Simulation summary

substitutional Si on the Co site 0.9 Å beneath the Co/Si-terminated (100) surface of CoSi, Si does not stay on-site when relaxed / BEEF-vdW on rescaled rev-vdW-DF2 geometries (remark: the same calculation in rev-vdW-DF2 missed its lab check on pure metals) / segregation energy (from the like site 4.3 Å deep, negative if this site is favored): -1.45 eV
substitution step from [MoO2(H2PO4)(OH)(H2O)2] + H3PO4 to [MoO2(H2PO4)2(H2O)2] + H2O in water, ligand, in any protonation state: phosphate / PBE0-D3(BJ)/SMD//B3LYP-D4 with no outer waters (remark: not checked against measurements, and ωB97M-V/SMD's mean absolute error on binding constants is 8.1 log units) / log10 of the equilibrium constant at 25 °C: 1.9
amorphous organosilicate dielectric (SiCOH) containing one -CH3 group per silicon atom (simulated as Si22C22O33H66), reaction Si-O + HBr → Si-Br + H-O of one molecule with one Si-O bond, one bond chosen as representative, 1.63 Å long, coordination 3 O + 1 C at the attacked Si and 2 Si at the leaving O, angle at that O 148° / r²SCAN on r²SCAN+rVV10 geometries (remark: the same calculation in r2SCAN+rVV10 missed its lab check on reaction energies; the glass is a bond-switching model) / reaction energy (from the free gas and the empty glass, negative if favourable): 0.74 eV
amorphous InGaZnO4 of low density (5.24 g/cm³), O atom (neighbours Zn at 1.95 Å (which has 4 O), Zn at 1.96 Å (3 O), Zn at 2.05 Å (3 O), In at 2.13 Å (5 O); 3.35 Å from the defect) at an O vacancy (charge 0; the missing O was bonded to 1 In and 2 Zn; nearest metals Zn at 1.6 Å, In at 1.8 Å, Zn at 2.1 Å, Zn at 3.8 Å and In at 4.0 Å) / HSE06 on r²SCAN geometries (remark: such values missed their lab check; a learned potential made the glass) / quadrupole coupling C_Q of ¹⁷O: -1.53 MHz / field-gradient asymmetry η: 0.45
pristine Co(0001), reaction [C5H14NSi]* + Hf(NMe2)4 → NMe2* + [C5H14NSi]Hf(NMe2)3* (Hf(NMe2)4 = tetrakis(dimethylamido)hafnium) at a full inhibitor layer of (dimethylamino)trimethylsilane (bound by SiMe3(NMe2) → SiC5H14N* + ½ H2; 2.0 per nm²), lateral cell area 1.47 nm², under 10 Pa of gas / transition-state theory on rev-vdW-DF2//r²SCAN+rVV10 (remark: not checked against measurements; a structure isn't fully relaxed; from a constrained structure, not a true saddle; the final products' energy is unknown; with estimated vibrations) / log10 of the net rate per site in s⁻¹, ignoring competing reactions (150 °C): -26.3 / log10 of the net rate per site in s⁻¹, ignoring competing reactions (250 °C): -22.3 / log10 of the net rate per site in s⁻¹, ignoring competing reactions (350 °C): -19.6
tetragonal ordered Ge0.25Si0.75 in P-4m2, no. 115, Te_Ge defect, atomically ordered alloy / hybrid DFT (HSE06) (remark: a less sure level; may be too deep; this method missed its lab check) / transition level above valence band (+2/+1): 0.56 eV / transition level below conduction band (+2/+1): 0.36 eV
TiN(111), with a full layer of O in the places of the next N, and H on one O in three versus amorphous HfO2 with 6.7 OH per nm², initial uptake of MoO2Cl2 after the inhibitor (dimethylamino)trimethylsilane (100 Pa; a layer with a one-molecule gap in each cell wherever it stays), precursor at 10 Pa / transition-state theory on optB88-vdW//r²SCAN+rVV10 (no better than guessing on published processes) (remark: r2SCAN+rVV10 missed its lab check on sticking probabilities; first steps on ideal surfaces, not a film's selectivity; one patch of a glass that a learned potential made; the limits are for a further step that takes 1 s or no time; this approach missed its lab check on selectivity; uptake on oxidised TiN is rough) / lower limit of log10 of the uptake rate on oxidised TiN over that on HfO2 (250 °C): -1.2 / upper limit of log10 of the uptake rate on oxidised TiN over that on HfO2 (250 °C): 0.0
MoOF4/Mo(110) / rev-vdW-DF2 / shortest bond from adsorbate Mo to surface Mo: 2.60 Å / shortest bond from adsorbate F to surface Mo: 2.11 Å / shortest bond from adsorbate O to surface Mo: 2.05 Å / longest Mo-F bond length within the adsorbate: 2.10 Å / Mo-O bond length within the adsorbate: 2.13 Å
SiClN(C(CH3)(NCH(CH3)2))(CH(CH3)2) adsorbed on Si-terminated NiSi2(111) / rev-vdW-DF2 / shortest bond from adsorbate N to surface Si: 1.94 Å / shortest bond from adsorbate Si to surface Ni: 2.24 Å / shortest bond from adsorbate Si to surface Si: 2.28 Å / longest C-C bond length within the adsorbate: 1.53 Å / longest C-N bond length within the adsorbate: 1.50 Å / N-Si bond length within the adsorbate: 1.82 Å
Ni_4 cluster on the bare (0001) surface of θ-TaN with Ta as the outermost layer, without surface reaction / DFT (PBEsol) (remark: the same calculation in r2SCAN+rVV10 missed its lab check) / energy of the heaped or upright form less the flat-lying form: 2.01 eV
TiN(111), with a full layer of NH in the places of the next N, etch step *Ti + *NH2 + HF(g) → *Ti-F + NH3(g) (HF turning NH2 into NH3; once the site has reacted with 1 HF), cell area 0.93 nm² / RPBE//r²SCAN+rVV10 (remark: not checked against measurements; a better way to the gas may need less) / overall barrier (largest rise from any state to a later one, desorption included): 0.37 eV
non-crystalline Al2O3 carrying 7.2 OH per nm² of surface, surface O atom (bonded to H, and to O of the adsorbate; accepting an H bond from O; 0.2 Å above the adsorbate-free surface's top heavy atom) beside reacted atomic O (turned into HO2 (with OH from the slab, on Al)), adsorbed at a surface density of 0.90 × 10¹⁴ per cm² / r²SCAN on r²SCAN+rVV10 geometries (remark: one small patch, and a learned potential made the glass; the surface is metastable, as it has a lower form; other products may be lower; less sure, as electrons probably drifted into a level that the hole pulls down) / Bader charge of O (with the core hole, counting its charge): -0.43 e
polar orthorhombic (Pca21) HfO2 with Mn on 6.25% of the cation sites and compensating vacancies on 3.12% of the O sites, stress-free, one quasi-random Hf30Mn2O62 cell / DFT (PBEsol) (remark: not checked against measurements) / lattice constant a: 5.220 Å / lattice constant b: 5.010 Å / lattice constant c: 5.068 Å
N_O in amorphous In-Ga-Zn-O (In:Ga:Zn = 3:1:2), in place of an O atom that had three In nearest neighbors at 2.08, 2.09 and 2.12 Å / hybrid DFT (HSE06) (remark: a learned potential made the glass; not checked against measurements, and a related check on crystals missed; the RPA puts such levels lower in energy; one site in one model) / transition level below conduction band (+1/-1): 0.56 eV
HfOF2 in amorphous form, reaction Hf(CH3)2* + F* + Al(CH3)3(g) → Hf(CH3)3* + AlF(CH3)2(g) at a top Hf atom (originally bonded to 6 F), cell area 1.39 nm² / HSE06-D3(BJ)//r²SCAN+rVV10 (remark: not checked against measurements; one site of one small amorphous model) / reaction energy of the ligand's uptake: 0.34 eV
InP (F-43m) with Se on 3.7% of the P sites (7.3×10²⁰ cm⁻³), periodic array of neutral dopants, at the undoped r2SCAN+rVV10 lattice, no spin-orbit coupling / TASK on r²SCAN geometries (remark: not checked against measurements) / Fermi level above the conduction band edge (undoped host with as many electrons in rigid bands): 0.762 eV / density of states at the Fermi level (undoped host with as many electrons in rigid bands): 4.3e+21 per eV per cm³
N-vacancy defect near the interface between Al2O3 and Al0.25Ga0.75N(0001), depth 1.5 Å in Al0.25Ga0.75N from interface 1 (Ga-polar (0001) Al0.25Ga0.75N/Al2O3), site with 1 Al and 3 Ga neighbours / hybrid DFT (HSE06) (remark: one site in one model; this method missed its lab check) / isotropic Ga-69 hyperfine coupling of the atom with the most spin (charge state -2): 1771.3 MHz
protonolysis reaction SiH3N(CH3)2(g) + HCl(g) → SiH3Cl(g) + HN(CH3)2(g) / ωB97X-D3(BJ) / activation entropy at 298 K and 1 bar (from separated reactants, singlet path): -156.1 J/(mol K) / zero-point contribution to the activation enthalpy (from separated reactants, singlet path): 14.1 kJ/mol
bare Ru(0001) surface, C atom (in C4H9S; bonded to 3 H and C) of reacted BuSH (split into C4H9S (on Ru) and H (on Ru)), adsorbed at a surface density of 0.99 × 10¹⁴ per cm² / RPBE ΔSCF on r²SCAN+rVV10 geometries (remark: not checked against measurements; other products may be lower) / core-level C 1s binding-energy shift (relative to C bonded to 3 H and C in gaseous BuSH, after adding the adsorbate-free surface's work function): -1.15 eV
gas-phase dissociation NEt2⁻ → NEt + C2H5⁻, parent molecule: diethylaminyl radical / ωB97M-V//ωB97X-D3(BJ) (remark: not checked against measurements) / dissociation energy at 0 K: 4.05 eV
isolated Al adatom on cubic L1_2 Al3Li(110) with mixed Al/Li termination, surface atoms displaced to the lowest-energy structure found in the as-cut cell / RPBE (remark: the same calculation in r2SCAN missed its lab check on pure metals' adatoms; its lowest form is Al on Li's site plus Li adatom; this form of the face wouldn't be stable in equilibrium) / migration barrier (along [001]): 0.14 eV / activation energy of diffusion, formation plus migration (along [001], stoichiometric crystal at 300 °C): 0.55 eV / migration barrier counted from the lowest metastable state on its path (along [001]): 0.07 eV / saddle-point energy relative to the unreconstructed defect (along [001]): 0.04 eV / migration barrier (across [001]): 0.44 eV / activation energy of diffusion, formation plus migration (across [001], stoichiometric crystal at 300 °C): 0.85 eV
zinc-blende GaAs in F-43m, Nb on Ga's site / DFT (r2SCAN) / distance from the Nb atom to its nearest neighbour, As (charge +1): 2.53 Å / displacement of the Nb atom from the lattice site (charge +1): 0.11 Å / distance from the Nb atom to its nearest neighbour, As (charge 0): 2.54 Å / displacement of the Nb atom from the lattice site (charge 0): 0.08 Å
*SiF2I → *SiFI + *F on NbSi2(10-12) (Si-terminated) / harmonic transition-state theory on RPBE//rev-vdW-DF2 / log10 of the forward rate constant in s⁻¹ (200 °C): 6.2 / log10 of the forward rate constant in s⁻¹ (300 °C): 7.3 / log10 of the forward rate constant in s⁻¹ (400 °C): 8.1 / log10 of the backward rate constant in s⁻¹ (300 °C, per site at unit coverages): 10.7
Si dangling bond back-bonded to two Si and one O near the interface of the HfO2/SiO2/Si(001) stack, 0.5 Å into the Si from interface 4, the lower (001) face of Si against SiO2, total charge 0, reaction: Si-H → bare Si + H in a nearby bond / HISS (remark: one path at one site in one model; the bonds that change differ from those named; the same calculation in HSE06 missed its lab check) / forward barrier: 3.13 eV / reverse barrier: 1.07 eV / reaction energy (final less initial state): 2.06 eV
α-cristobalite SiO2(101) with 4.9 single Si-OH groups per nm², reaction OH* + CF3COOH → O2CCF3* + H2O (surface group's replacement), surface supercell of 1.63 nm² / rev-vdW-DF2//r²SCAN+rVV10 (remark: not checked against measurements; a higher saddle may lie on the way; the saddle covers only a later part of the step) / activation barrier (from the adsorbed state): 1.12 eV / transition-state energy (relative to the separated reactants): 0.30 eV / reverse barrier (from the adsorbed products): 0.65 eV
CH2C(ads) on Si-terminated TiSi2(111), C54 phase / rev-vdW-DF2 (remark: this method missed its lab check) / formation energy (against CH4(g) and H2(g)): 2.33 eV
amorphous Si3N4 film surface with NH2 and NH site densities of 4.3 and 4.3 nm⁻², respectively, reaction N-H* + MoO2(acac)2 → N-MoO2(acac)* + Hacac (MoO2(acac)2 = bis(acetylacetonato)dioxomolybdenum) at a full inhibitor layer of acetic acid (bound by AcOH + NH2* → C2H3O2* + NH3; 4.3 per nm²), less one molecule per cell,, supercell area of 1.16 nm² / optB88-vdW//r²SCAN+rVV10 (remark: not checked against measurements; its edge-sharing tetrahedra may be unusually reactive; one patch of a glass that a learned potential made; the slab has a lower form) / transition-state energy (relative to the separated reactants): 0.22 eV / shift of the transition-state energy by the inhibitor (inhibited less uninhibited surface, each at its best site): 0.87 eV / reaction energy (from the separated reactants to the adsorbed products): -0.89 eV / reaction energy (from the separated reactants to the separated products): -0.15 eV
Al3Ni in Pnma / DFT (r2SCAN) (remark: not checked against measurements) / product ρλ of resistivity and mean free path (constant mean free path, along a): 18.2 ×10⁻¹⁶ Ω m² / product ρλ of resistivity and mean free path (constant mean free path, along b): 12.5 ×10⁻¹⁶ Ω m² / product ρλ of resistivity and mean free path (constant mean free path, along c): 16.1 ×10⁻¹⁶ Ω m² / product ρλ of resistivity and mean free path (constant mean free path, averaged over directions): 15.2 ×10⁻¹⁶ Ω m²
Al(CH3CH(CH2)CH3)2I adsorbed on Al-terminated θ-CuAl2(001) / r²SCAN+rVV10//rev-vdW-DF2 (remark: the same calculation in rev-vdW-DF2 missed its lab check on binding energies) / harmonic free energy of adsorption at 10 Pa (200 °C): -0.30 eV / harmonic free energy of adsorption at 10 Pa (300 °C): 0.00 eV / harmonic free energy of adsorption at 10 Pa (400 °C): 0.28 eV
aqueous cleavage of the Si-O bond of Si(CH=CH2)(OH)2-OSiH3 (a cluster model of a low-k film or a silane's monolayer) by water, associative route in pure H₂O, 3 explicit waters in addition to the reactants / B3LYP-D4/C-PCM (remark: this method missed its lab check) / Gibbs energy rise at 25 °C (between the two points that set ωB97M-V's barrier): 105.9 kJ/mol
Cu3Ti-type Cu3Sn, in the setting with a < b / TASK (remark: not checked against measurements) / product ρλ of resistivity and mean free path (constant mean free path, along a): 9.52 ×10⁻¹⁶ Ω m² / product ρλ of resistivity and mean free path (constant mean free path, along b): 9.48 ×10⁻¹⁶ Ω m² / product ρλ of resistivity and mean free path (constant mean free path, along c): 10.3 ×10⁻¹⁶ Ω m² / product ρλ of resistivity and mean free path (constant mean free path, averaged over directions): 9.76 ×10⁻¹⁶ Ω m²
fluorinated (10-10)-oriented wurtzite ZnO, fluorine areal density 11.9×10¹⁴ cm⁻², reaction Zn(Me2amd)* + F* + H(Me2amd)(g) → Zn(Me2amd)2* + HF(g) (Me2amd = N,N'-dimethylacetamidinate) at a top Zn atom (originally bonded to 4 F and 1 O), cell area 1.34 nm² / RPBE//r²SCAN+rVV10 (remark: not checked against measurements; the surface is metastable, as it has a lower form) / reaction energy of the ligand's uptake: 1.22 eV